Calculated properties

According to r2SCAN+U+rVV10, Fe$_2$AuBr$_8$ (space group C2/m) has a magnetization M of 0.00 μB per atom.
According to DFT-r2SCAN, Zr2CoCu (space group P21/m) has a magnetization M of 0.00 μB per atom.
At the r2SCAN+rVV10 level, monoclinic Rb2Sc2US6 (space group C2/m, No. 12) shows a magnetization M of 0.00 μB per atom.
According to r2SCAN+U, TlCoCl3 (space group P63/mmc) has a magnetization M of 0.00 μB per atom.
At the DFT-r2SCAN level, Ti$_2$VFe$_3$ (space group P4/mmm) shows a magnetization M of 0.30 μB per atom.
According to r2SCAN+U, TlPb$_2$CeBr$_8$ (space group P2/m) has a magnetization M of 0.08 μB per atom.
According to r2SCAN+U+rVV10, NH4Fe(SO4)2 (space group R3) has a magnetization M of 0.00 μB per atom.
At the DFT-r2SCAN level, ZrMn$_2$BC (space group Cmcm) shows a magnetization M of 0.00 μB per atom.
At the r2SCAN+U level, Cu$_2$NiTaO$_6$ (space group P1) shows a magnetization M of 0.10 μB per atom.
At the r2SCAN+rVV10 level, Bi4MnTe7 (space group C2/m) shows a magnetization M of 0.00 μB per atom.
At the DFT-r2SCAN level, CrCoNi2 (space group Pmmn) shows a magnetization M of 0.00 μB per atom.
At the DFT-r2SCAN level, NbRhPt$_4$ (space group Cmmm) shows a magnetization M of 0.07 μB per atom.